Computed values

wolframite-type MgO4W | revPBE | high-frequency dielectric constant: 4.26
tetragonal spinel LiNbO4Zn | B3LYP | high-frequency dielectric constant: 3.93